Calculated properties

Compound	System	Theory	Remark	Band position (harmonic approximation) [cm^-1]
low-cristobalite SiO₂(101) (single-silanol coverage: 4.9 nm⁻²)	band of the O-H stretch of weakly hydrogen-bonded OH bonded to Si (the 3rd highest in wavenumber of 3 such; one mode per cell) at the reacting site after the step O-H* + HfI4 → O-HfI3* + HI, 1.6 nm² cell	HSE06-D3(BJ)	such values missed their lab check in r2SCAN+rVV10; the product may have lower forms	3683